Computed values

r²SCAN gives the (B_Al–Ge_Al) defect complex in wurtzite AlN (charge state -1) a Bader charge of one N atom 1.2 Å from the defect center of -2.28 e, a Bader charge of one N atom 2.4 Å from the defect center of -2.31 e, an avg. Bader charge (2 Al sites, 2.4 Å from defect center) of 2.41 e, a mean Bader charge on the 2 N atoms in the lower-valued of 2 groups at 2.8 Å from the defect centre of -2.37 e, a mean Bader charge on the 2 N atoms in the higher-valued of 2 groups at 2.8 Å from the defect centre of -2.19 e and an avg. Bader charge (2 Al sites, 3.0 Å from defect center) of 2.41 e.

r²SCAN predicts that Re_Ga in α-GaN (charge state +4) has an avg. Bader charge (4 N sites, 1.8 Å from defect center) of -1.35 e, a Bader charge of one N atom 3.2 Å from the defect center of -1.61 e and an avg. Bader charge (12 Ga sites, 3.3 Å from defect center) of 1.62 e.

r²SCAN gives N_B in h-BN (at the measured lattice, charge +2, atom: N with 3 N at 1.35 Å, part of the defect) a N Bader charge q (ground state) of 0.08 e.